1. NbTaC (P3m1), neutral interstitial Ta (Ta_i), 27-atom host supercell, chemical potentials taken from the elemental phases: SCAN (remark: doubtful: it includes the strain energy of another functional's geometry) E_form 7.93 eV
2. Mo4S3Se5 (P3m1), neutral S vacancy (V_S) (site 1 of 3), 36-atom host supercell, chemical potentials taken from the elemental phases: rev-vdW-DF2 E_form 3.39 eV
3. Hf2Ge (I4/mcm), neutral interstitial Ge (Ge_i), 24-atom supercell, Hf-rich conditions: DFT-PBEsol E_form 6.05 eV
4. NbTa2C3 (I4/mmm), neutral C vacancy (V_C) (next to 1 Nb and 5 Ta), 30-atom host supercell, chemical potentials taken from the elemental phases: DFT-PBEsol E_form 0.60 eV